Computed values

crystal  symmetry  system  measured  method  remark  result
PdAg2Sn4  R-3m, No. 166  on the lattice of PdCu2Sn4  -  r2SCAN  -  DOS within ~0.2 eV of EF 0.349 states/eV per atom
Ba2Ir2Zn  R-3m, No. 166  -  -  rMS-RPBEl  -  DOS within ~0.2 eV of EF 0.654 states/eV per atom
Hf2Si3C4Ge  R3m, No. 160  at 6 GPa  -  HISS  -  DOS within ~0.2 eV of EF 0.210 states/eV per atom
PtCu2  P-62m  on the lattice of NiCu2  -  r2SCAN  -  DOS within ~0.2 eV of EF 0.384 states/eV per atom
YNb2Ge2  I4/mmm, No. 139  on the lattice of YV2Ge2  -  mBEEF  -  DOS within ~0.2 eV of EF 0.288 states/eV per atom
SnPb3C2Ge2  Pmm2, No. 25  -  -  PBEsol  -  DOS within ~0.2 eV of EF 0.281 states/eV per atom
ordered Sn0.125Ge0.25Si0.625  P3m1, No. 156  -  -  r2SCAN  -  DOS within ~0.2 eV of EF 0.103 states/eV per atom
FeTe  Fm-3m, No. 225  -  FeTe (P4/nmm): ordered moment = 2 μB (for Fe, approximate value, slight excess Fe, neutron diffraction)  PBEsol  not the ground state  DOS within ~0.2 eV of EF 2.176 states/eV per atom; ⟨vF⟩ 2.229 10⁵ m/s; spin polarisation of the electronic states near the Fermi level -75.57 %; largest atomic spin magnetic moment 2.324 μB
Pd2CuSn4  R-3m, No. 166  at 3 GPa  -  r2SCAN  -  DOS within ~0.2 eV of EF 0.336 states/eV per atom
tetragonal WB  -  -  -  rSCAN  -  DOS within ~0.2 eV of EF 0.280 states/eV per atom
Ca2Zn2SiAl  P-6m2, No. 187  -  -  SG4  -  DOS within ~0.2 eV of EF 0.470 states/eV per atom
TaNi2Si2  I4/mmm, No. 139  -  -  HSEsol  -  DOS within ~0.2 eV of EF 0.257 states/eV per atom
ZrSi2  P6/mmm  -  -  LDA  -  DOS within ~0.2 eV of EF 0.523 states/eV per atom; ⟨vF⟩ 7.244 10⁵ m/s
LaOsSi3  I4mm, No. 107  -3% biaxial strain in the (001) plane  -  SCAN+rVV10  -  DOS within ~0.2 eV of EF 0.356 states/eV per atom; energy difference ΔE with respect to the unstrained lattice 25.20 meV/atom; ⟨σ∥⟩ (tension positive) -7.813 GPa
NbMnRu2  P4/mmm, No. 123  -  -  PBEsol  -  DOS within ~0.2 eV of EF 0.520 states/eV per atom; ⟨vF⟩ 4.006 10⁵ m/s; spin polarisation of the electronic states near the Fermi level 33.06 %; arithmetic mean of the Voigt and Reuss shear moduli 108.9 GPa; isotropic Young's modulus in the Voigt–Reuss–Hill (VRH) scheme 284.4 GPa; c11 378.0 GPa
Mo3Ru  P2/m, No. 10  on the lattice of Mo3Ag  -  HSE06  -  DOS within ~0.2 eV of EF 0.764 states/eV per atom; ⟨vF⟩ 5.093 10⁵ m/s